Computed values

When orthorhombic barium cuprate in Cmcm, orthorhombic is calculated with constrained RPA (on PBEsol's bands without spin), the U_cRPA (frontier d bands) is 2.7 eV, the cRPA U/W ratio of the frontier d bands is 2.91 and the ratio of the intersite electron-transfer energy cost to the hopping-induced orbital broadening is 3.95. When monoclinic V2F5 in C2/c, monoclinic is calculated with r2SCAN+rVV10, the theoretical band gap E_g is 0.00 eV. When trigonal K3OsNb2O9 in P-3m1, trigonal is calculated with r2SCAN, the theoretical band gap E_g is 0.30 eV. We ran r2SCAN on tetragonal Be2UZrN4 in I-4, tetragonal and found that its D_calc is 7.89 g/cm3 and its cohesion energy is 5.83 eV per atom. When monoclinic LiCaAlN2 in P2_1/c, monoclinic is calculated with r2SCAN+rVV10, the magnetic moment per atom is 0.00 μ_B/atom. When monoclinic Na2ThSnSe4 in P2/m, monoclinic is calculated with r2SCAN+rVV10, the formation energy from the elements is -1.41 eV per atom. When LuTaOs2Si in P4/mbm is calculated with PBE, the formation energy from the elements is -0.32 eV per atom. We ran r2SCAN+U on cubic LiLa2MnO6 in Fm-3m, cubic (remark: the magnetic order is undecided) and found that its magnetic moment per atom is 0.20 μ_B/atom.